Computed values

Sr$_{9}$Tl$_{5}$NaO$_{12}$ (P31m) by r²SCAN+rVV10 → incompressibility 48 GPa
MgGeSb2 (I-42d), (110) surface by RPBE (remark: on (110), C next to Mg, O to Mg and Sb) → DFT-RPBE CO$_{2}$ dissociation barrier relative to the adsorbed molecule 1.35 eV, RPBE transition-state energy for CO$_{2}$ dissociation 1.25 eV, RPBE dissociative adsorption energy of CO$_{2}$ (adjacent fragments) 0.55 eV
Sc$_{2}$AuAgO$_{4}$ (Pbcm) by HSE06 → calculated energy gap 3.33 eV
MgLaBaAsO$_{6}$ (P4$_{2}$/mmc) by r2SCAN → volume per atom 12.0 Å³ per atom